Q: What does r2SCAN+rVV10 give for CHf3S3 (P21/m, No. 11)?
A: The formation energy from the elements is -1.64 eV per atom.

Q: What does r2SCANh give for B6CaO18SnSr6 (R-3, No. 148)?
A: The formation energy from the elements is -2.98 eV per atom.

Q: What does r²SCAN give for Ca2SiZn (P21/m, No. 11)?
A: The formation energy from the elements is -0.46 eV per atom.

Q: What does r²SCAN give for EuN7Si4Y (P63mc, No. 186)?
A: The formation energy from the elements is -1.46 eV per atom.